First-principles data

Formula, Space group, System, Functional, Result
Mg4Zn3, P63/m, "(0001) surface, 9.2 Å film", r2SCAN, average nearest-neighbor distance 2.722 Å; slab thickness between the outermost nuclei 7.603 Å; shortest interatomic distance d_min 2.625 Å
Ni5Ti, -, "slab cut parallel to the (010) plane, about 10 Å thick, with Pd for the outermost Ni", PBEsol, average nearest-neighbor distance 2.478 Å; geometric thickness (center to center of the outermost atoms) 9.176 Å; distance from a substituted site to the nearest host atom in the film 2.608 Å
tetragonal HfBa2O4, #139, "(001) facet, 6.7 Å film", PBEsol, average nearest-neighbor distance 2.301 Å; slab thickness between the outermost nuclei 4.149 Å; shortest interatomic distance d_min 2.074 Å
FrNa2Bi, -, "(010) film, about 8 Å thick (on the ordered crystal's own axes), with K for the outermost Na", PBEsol, average nearest-neighbor distance 3.479 Å; geometric thickness (center to center of the outermost atoms) 7.640 Å; distance from a substituted site to the nearest host atom in the film 3.469 Å
rhombohedral Sn3Se4, #166, "atomically thin sheet, 2 layers", r2SCAN+rVV10, average nearest-neighbor distance 2.800 Å; geometric thickness (center to center of the outermost atoms) 23.36 Å; mean layer spacing 13.16 Å
monoclinic Bi2Sb2S3Te3, #10, "atomically thin sheet, 1 layer", HSE06+D3, average nearest-neighbor distance 2.760 Å; geometric thickness (center to center of the outermost atoms) 7.704 Å; lattice parameter a 4.118 Å; lattice parameter b 7.047 Å
Ni2Co3Fe2, -, "slab cut parallel to the (100) plane, about 8 Å thick (on the ordered crystal's own axes), with Cu for the outermost Fe", PBEsol, average nearest-neighbor distance 2.393 Å; geometric thickness (center to center of the outermost atoms) 6.995 Å; distance from a substituted site to the nearest host atom in the film 2.423 Å
orthorhombic SnMgSr, #62, "(001) facet, 4.4 Å film", r2SCAN, average nearest-neighbor distance 2.983 Å; slab thickness between the outermost nuclei 3.225 Å; shortest interatomic distance d_min 2.844 Å
KSbF6, Fm-3m, "(001) surface, 9.0 Å film", PBEsol, average nearest-neighbor distance 1.993 Å; slab thickness between the outermost nuclei 8.554 Å; shortest interatomic distance d_min 1.884 Å
Ag5Al, -, "(11-20) film, about 9 Å thick ({110} on the underlying cubic axes), with Cd for the outermost Ag", PBEsol, average nearest-neighbor distance 2.752 Å; geometric thickness (center to center of the outermost atoms) 7.625 Å
orthorhombic Ga2InSb3, #36, "(110) facet, 4.3 Å film", HSE06, average nearest-neighbor distance 2.642 Å; slab thickness between the outermost nuclei 3.546 Å; shortest interatomic distance d_min 2.611 Å
orthorhombic MoP2, #36, "(100) facet, 6.2 Å film", r2SCAN, average nearest-neighbor distance 2.260 Å; slab thickness between the outermost nuclei 5.046 Å; shortest interatomic distance d_min 2.176 Å